Simulation summary

tetragonal Cu3Al (100) (space group I4/mmm) by DFT (r2SCAN) → workfunction 4.5 eV